First-principles data

Q: What does HSE06 hybrid DFT give for MgLaSb2 (P4/nmm)?
A: The DOS near E_F (about ±0.4 eV) is 0.376 states/eV per atom.

Q: What does r2SCAN meta-GGA give for tetragonal Mn3 N1 Pt1 (P-4m2)?
A: The DOS near E_F (about ±0.4 eV) is 0.422 states/eV per atom and the largest local magnetic moment (spin contribution) is 3.462 μ_B.

Task: estimate the HSE06 hybrid DFT result for ruthenium at the iridium position (8-fold site) in tetragonal Al4 Ir2 Ni1 Pt1 (P4mm) (1 in 8).
Answer: DOS near E_F (about ±0.4 eV) 0.196 states/eV per atom

Q: What does HSE06 hybrid DFT give for Ti6C3O2 (C2/m)?
A: The DOS near E_F (about ±0.4 eV) is 0.275 states/eV per atom.